First-principles data

At the optB86b-vdW on r²SCAN geometries level, vacancy-mediated Si diffusion in RuAl (space group Pm3̄m, No. 221) (from substitutional Si on the Ru sublattice plus an Ru vacancy, the most stable pair having Si on an Al site) (remark: not checked against measurements; the host rearranges differently round the pair and the lone vacancy) shows a solute-vacancy binding energy (positive if they attract) of 1.09 eV. At the r2SCAN meta-GGA level, sulfur substituting for copper at the coincidence interface between Al-terminated θ-CuAl₂(001) and Ta-terminated WC-type TaN(0001) (solute coverage 1 atom per 1.08 nm², 3:15 coincidence cell, 15° rotation, TaN strained 0.1% and -3.7%) (remark: this method missed its lab check; an idealized interface, with no sites tried inside the TaN; the fracture surfaces are metastable; may depend strongly on the coverage; the host has moments that may be an artifact; the conductor would break within itself first) shows a Rice-Wang change in the work of separation per solute atom (negative if embrittling) (solute on the CuAl2 fracture surface) of -2.04 eV and a change in the work of separation per area (solute on the CuAl2 fracture surface) of -0.30 J/m². At the LAK on r²SCAN geometries level, an O atom (bonded to 3 Ga; 3.05 Å from the defect) at an O vacancy holding one H (charge -1; as H on metal; the missing O was bonded to 3 Ga; nearest metals Ga at 1.7 Å, Ga at 1.8 Å, Ga at 2.2 Å, In at 3.2 Å and Ga at 3.4 Å) in In-Ga-O in the amorphous phase (In:Ga at. ratio 1:5) (remark: such values missed their lab check; a learned potential made the glass; metals trap two of the electrons, and in HSE06 such forms are almost never as stable as charge +1) shows a quadrupole coupling C_Q of ¹⁷O of 5.56 MHz. According to DFT (PBEsol), Be/Sn co-substituted GaN in the layered hexagonal phase, kept flat, with cation-site fractions of 8.33% and 8.33%, respectively (fully relaxed, single Ga₄₀Be₄Sn₄N₄₈ SQS) (remark: not checked against measurements) has an energy relative to the wurtzite phase of 409.6 meV per formula unit. At the LC-ωPBE-D3(BJ)/SMD//B3LYP-D4 level, Si-Si bond cleavage in Si(SiH₃)₂F-SiH₃ (a cluster model of silicon) by NH₂O⁻ in aqueous solution (3 additional explicit water molecules, 1 M etchant, associative mechanism) (remark: this method missed its lab check; rough, as its top isn't a saddle) shows a Gibbs energy barrier at 25 °C (largest rise from the reactants or any minimum reached first, even off the path) of 85.2 kJ/mol and a log10 of the Eyring rate per bond in s⁻¹ (25 °C, 1 mol/L of etchant) of -2.1. At the DD-PBE0 on HSE06 geometries level, a Sr–Sr defect pair (Sr_Hf–Sr_Hf) in ferroelectric orthorhombic HfO₂ (charge -1, spin 1/2, about C1 symmetry, nucleus: Sr with 8 O at 2.31 to 3.12 Å, part of the defect, 3.35 Å from the atom with the most spin) (remark: the electron may be partly the host's own; the isotropic part lacks core polarization) shows an isotropic ⁸⁷Sr hyperfine coupling a of 0.02 MHz and an axial ⁸⁷Sr hyperfine coupling b (A∥ = a + 2b) of -0.05 MHz. According to r²SCAN on HSE06 geometries, a vacancy–S defect pair (V_Si–S_C) in 4H-SiC (space group P6₃mc, No. 186) (4H polytype, charge -1, spin 1/2, on the hexagonal site of C and the quasi-cubic site of Si, about C1 symmetry, nucleus: C with 3 Si at 1.84 to 1.85 Å, with the most spin) (remark: in a test radical the isotropic part was over 25% off the all-electron value) has an isotropic ¹³C hyperfine coupling a of 153 MHz and an axial ¹³C hyperfine coupling b (A∥ = a + 2b) of 62.3 MHz. At the PBEsol on HSE06 geometries level, Ir on Ga's site in InGaZnO4 (space group P2/m) (Ga and Zn ordered in rows, charge 0, spin 1, about Cs symmetry, nucleus: Ga with 5 O at 1.86 to 2.21 Å, 3.39 Å from the atom with the most spin, mean of 2 alike) shows a quadrupole coupling eQVzz/h of ⁶⁹Ga of 11.4 MHz and a net spin on the atom (in its Voronoi cell) of 0.015 electrons.